r2SCAN+rVV10 gives Rh substituting for Ge in alpha-GeSe (space group Pnma) (1 in 16) a net spin moment of the cell of 1 μB and a largest spin moment on one atom of 0.479 μB.
DFT (LDA) gives the H_i[0] defect in UNi5 (space group F-43m) (24-atom cell, Ni-rich) (remark: doubtful: it includes the strain energy of another functional's geometry) a formation energy of -0.32 eV.
DFT (LDA) predicts that a (100)-cut slab of CaAl2Se4 (about 7 Å thick (on the ordered crystal's own axes), with S for the outermost Se) has an ionization energy of 6.42 eV.
DFT (r2SCAN) gives the V_Ni[0] defect (site 2 of 3) in IrNi5 (space group C2/m) (36-atom cell) a mean outward shift of the defect site's first shell of neighbours of -0.016 Å and a largest shift of a host atom of 0.034 Å.
MACE-MPA-0 (machine-learned potential) gives Ag3AuGa3 (space group Amm2) a formation energy of -0.03 eV/atom.
r2SCAN+SOC predicts that VCd3Ga3 (space group R-3m) has a theoretical band gap of 0.00 eV.
DFT (r2SCAN) gives the Cl_O defect (site 2 of 3) in Ba2Ir3O8 (space group C2/m) (1 in 16) (remark: doubtful: the average over energy may be far from the value at the Fermi level itself, and can even change the other way) a density of states within about 0.4 eV of the Fermi level of 0.390 states/eV per atom.
DFT (PBEsol) gives HfTi4Al2C3 (space group R-3m) a density of states within about 0.4 eV of the Fermi level of 0.343 states/eV per atom.
r2SCAN+D3(BJ) gives In substituting for Si in SiP (space group P-3m1) (1 in 18) a theoretical gap between filled and empty levels of 0.000 eV.
EAM (force field) predicts that TaCu2Co3Al3 (space group Amm2) (remark: doubtful: it relaxed to a cell whose proportions differ from the given one's by over 8%) has an elastic Debye temperature of 189.6 K.
DFT (PBEsol) gives CaMgF4 (space group C2/c) a theoretical smallest direct gap of 6.988 eV.
MS0 predicts that the Al_Mo defect in a sheet of molybdenum ditelluride (MoTe2) (25% Al) (remark: doubtful: the moment doesn't fit the electron count, so bands are partly filled on this k-mesh) has a net spin moment of the cell of 2 μB and a largest spin moment on one atom of 0.480 μB.